At the r²SCAN level, Zn<sub>2</sub>SnSiP<sub>4</sub> (I-4) (anion: P) shows a ΔE<sub>hydrolysis</sub> (to PH<sub>3</sub>) of -1.32 eV per H₂O.